Crystal & Symmetry & Functional & Remark & Highest zone-center phonon frequency [cm-1] \\
\hline
ordered Bi₂Te₂.₅S₀.₅ & Cm & r²SCAN+D4 & without LO-TO splitting & 208 \\
type-I clathrate Ge₁₉Sb₄I₄ & - & r²SCAN0 & without LO-TO splitting & 288 \\
ordered Mg₀.₈Cd₀.₂Te & P3m1 & HSEsol & without LO-TO splitting & 286 \\
Ta₂Ba₄O₉ & P6̄2m & r²SCANh & without LO-TO splitting & 848 \\